Q: What does harmonic transition-state theory on rev-vdW-DF2 give for *RuO4 → *RuO3 + *O on CO*-precovered Ru(0001), 5.9 CO* nm⁻² (1.02 nm² surface supercell) (remark: this method missed its lab check on clean surfaces' barriers; an adsorbed state may be short-lived; it may split as it lands; may be too fast, as any rise to the separated fragments isn't counted)?
A: The decadic logarithm of the forward rate coefficient in s⁻¹ at 200 °C is 12.5, the decadic logarithm of the forward rate coefficient in s⁻¹ at 300 °C is 12.6 and the decadic logarithm of the forward rate coefficient in s⁻¹ at 400 °C is 12.6.

Task: estimate the harmonic transition-state theory on r2SCAN+rVV10//rev-vdW-DF2 result for the breakup of surface-bound HCOOH into adsorbed HCO and OH fragments on the (110) face of molybdenum already carrying 2.9 (CH3)3CN per square nanometer (1.75 nm² surface supercell) (remark: the same calculation in rev-vdW-DF2 missed its lab check on clean surfaces' barriers).
Answer: decadic logarithm of the forward rate coefficient in s⁻¹ at 200 °C 9.7, decadic logarithm of the forward rate coefficient in s⁻¹ at 300 °C 10.3, decadic logarithm of the forward rate coefficient in s⁻¹ at 400 °C 10.8 and log10 of the backward rate constant in site⁻¹ s⁻¹ at 300 °C and unit coverages -3.5

Task: estimate the harmonic transition-state theory on rev-vdW-DF2 result for the formation of Ir(1,5-COD)* and cyclo[CCHCHCHCH]* from Ir(cyclo[CCHCHCHCH])(1,5-COD)* on Ir(111) (cod: 1,5-cyclooctadiene) (remark: this method missed its lab check on barriers; an adsorbate's ring lies on the surface, and has nearly left its metal; the saddle has no imaginary mode on a rigid slab).
Answer: decadic logarithm of the forward rate coefficient in s⁻¹ at 200 °C 6.7, decadic logarithm of the forward rate coefficient in s⁻¹ at 300 °C 7.9 and decadic logarithm of the forward rate coefficient in s⁻¹ at 400 °C 8.7

Task: estimate the harmonic transition-state theory on optB88-vdW//rev-vdW-DF2 result for the reaction TaCp(NH)* → Ta(Cp)* + NH* on N-terminated ε-TaN(10-11) (remark: the same calculation in rev-vdW-DF2 missed its lab check on barriers; no saddle was found on the path).
Answer: decadic logarithm of the forward rate coefficient in s⁻¹ at 200 °C 8.6, decadic logarithm of the forward rate coefficient in s⁻¹ at 300 °C 9.6, decadic logarithm of the forward rate coefficient in s⁻¹ at 400 °C 10.2 and log10 of the backward rate constant in site⁻¹ s⁻¹ at 300 °C and unit coverages 9.3

Task: estimate the harmonic transition-state theory on rev-vdW-DF2 result for the reaction Ni(Me-amd)2* → Ni(Me-amd)* + Me-amd* on Al/Ni-terminated NiAl(110) precovered with 11.0 H per nm² (1.64 nm² cell, Me-amd: N,N'-dimethylacetamidinate) (remark: this method missed its lab check on clean surfaces' barriers; the barrier may be far too high, as the path may not begin at the reactant's lowest pose; may be too fast, as any rise to the separated fragments isn't counted).
Answer: decadic logarithm of the forward rate coefficient in s⁻¹ at 200 °C 0.0, decadic logarithm of the forward rate coefficient in s⁻¹ at 300 °C 2.4, decadic logarithm of the forward rate coefficient in s⁻¹ at 400 °C 4.1 and log10(reaction probability per collision from the gas) at 300 °C, site blocking by the layer ignored 0.0

Task: estimate the harmonic transition-state theory on optB88-vdW//rev-vdW-DF2 result for the elementary step cyclo[CH2CHCHCH2CHCHCHCH]* → cyclo[CH2CHCHCHCHCHCHCH]* + H* on the Rh(100) surface (remark: the same calculation in rev-vdW-DF2 missed its lab check on barriers).
Answer: decadic logarithm of the forward rate coefficient in s⁻¹ at 200 °C 6.9, decadic logarithm of the forward rate coefficient in s⁻¹ at 300 °C 8.0, decadic logarithm of the forward rate coefficient in s⁻¹ at 400 °C 8.7, log10 of the backward rate constant in site⁻¹ s⁻¹ at 300 °C and unit coverages 2.9 and base-10 logarithm of the reactive sticking coefficient at 300 °C 0.0